DFT results

Within r2SCAN+rVV10, leiteite (ZnAs2O4) is found to have an electron mass (along a) of 0.61 m_e, an electron mass (along b) of 0.79 m_e and an electron mass (along c) of 7.4 m_e.
Within r²SCAN, Pd5ZnAs (space group P4/mmm) is found to have an interband ε2 (3 eV) of 11 and an interband ε2 (5 eV) of 4.6.
Within r²SCAN, ordered YMg0.2Zn0.8 (space group P4/mmm) is found to have a bulk modulus of 59 GPa.
BaV2As2 (space group I4/mmm) was studied in r²SCAN, where its shear modulus equals 36.0 GPa, its Young's modulus equals 90.3 GPa, its Poisson ratio equals 0.26, its density equals 5.81 g/cm³, its hydrostatic bulk modulus equals 61.3 GPa and its universal anisotropy index equals 0.14.